Computed values

r2SCAN predicts that HfSeH2 (R3m) has a ΔEf of -0.88 eV per atom.

vdW-DF gives AlIn5Sb5As (P3m1) (remark: doubtful: it includes the strain energy of another functional's geometry) a ΔEf of -0.14 eV per atom.

RPA@r2SCAN gives LiTaSe2 (P-6m2) a ΔEf of -1.08 eV per atom.

HSE06 predicts that Pd2SrAs2 (I4/mmm) has a ΔEf of -0.92 eV per atom.

PBEsol gives Al3WTa2 (R-3m) a ΔEf of -0.15 eV per atom.

PBEsol predicts that W3N2 (R-3m) has a ΔEf of -0.36 eV per atom.

LDA gives Ni2V3 (I4/mmm) (remark: doubtful: it includes the strain energy of another functional's geometry) a ΔEf of -0.17 eV per atom.

optB86b-vdW gives BaSrPdZn (R3m) a ΔEf of -0.45 eV per atom.

HSE06 gives Al3NiPtCuZr3 (P-6) (remark: doubtful: it includes the strain energy of another functional's geometry) a ΔEf of -0.79 eV per atom.

PBEsol gives Al2Ag3La (Cmmm) a ΔEf of -0.37 eV per atom.

LDA predicts that ordered MoS0.75Se0.25Te (P3m1) (remark: doubtful: it includes the strain energy of another functional's geometry) has a ΔEf of -0.38 eV per atom.

HSE06 predicts that Sc2CS (R-3m) (remark: doubtful: it includes the strain energy of another functional's geometry) has a ΔEf of -1.54 eV per atom.